Computed values

1. Hf5ZrN6 (space group C2/m, no. 12), single tungsten impurity atom: r2SCAN dilute heat of solution of W 1.61 eV, W solution enthalpy at saturation 1.61 eV, W-induced volume change per dopant atom -3.8 Å3
2. InAl2P3 (space group Cc, no. 9), H interstitial defect (H_i): r2SCAN, against HSE06's band edges donor level below the CBM 0.93 eV, deepest defect energy level (above the VBM or below the CBM, whichever is closer) 0.93 eV, energy of the defect's acceptor level (E_VBM = 0) 1.39 eV, E_f(H_i⁺, E_F = E_VBM) 0.72 eV
3. TbOBr (space group R-3m), (0001) surface: HSE06, as a correction to r2SCAN+rVV10 (remark: 4f levels left out) IP_HSE06 8.11 eV, electron affinity χ calculated with HSE06 4.52 eV
4. CaBiO2Cl (space group P2_1/m, no. 11): r2SCAN density 5.31 g/cm^3, E_compound − E_competing phases -63 meV atom⁻¹, E_coh per atom 4.50 eV/atom